Hf2AsP [P63/mmc] / DFT (r2SCAN) / phosphorus 3p band centre (filled states only, Fermi level at zero) -4.65 eV
InRh4Sr2As3 [P-4m2] / DFT (r2SCAN) / arsenic 4s band centre (filled states only, Fermi level at zero) -11.86 eV / 4p-projected electron count per As site in the occupied bands 3.7 / arsenic 4p band centre (filled states only, Fermi level at zero) -4.14 eV